Task: estimate the r2SCAN+rVV10 result for SrPbHfTiO₆ (No. 47) (remark: doubtful: it includes the strain energy of another functional's geometry).
Answer: E_mix (ref. Sr₂HfTiO₆ and Pb₂HfTiO₆, both P4/mmm) -0.456 meV atom⁻¹